Calculations on Pd (palladium) with DFT-r2SCAN yield a spin moment of Pd of 0.44 μB.